Simulation summary

crystal & symmetry & case & theory & remark & ballistic conductance ratio G/G_clean (same crystallographic direction) \\
\hline
TaAs (tantalum arsenide) & I41md & freestanding 1.17 nm thick membrane with (001) surface orientation, made, 8 atomic layers, unlike faces with the top one Ta-terminated, with 8.4 F atoms/nm² adsorbed in an ordered layer on the top face, 300 K, current along the less conductive in-plane <100> axis & PBEsol on rescaled r2SCAN geometries & not checked against measurements; for the clean film: a lower magnetic state may have been missed & 0.630 \\